DFT results

NaEu(C2O4)(SO3)·3H2O (P-1); r2SCAN+rVV10; elastic constant (C45) 2.5 GPa; elastic constant (C46) -0.2 GPa; elastic constant (C56) -5.0 GPa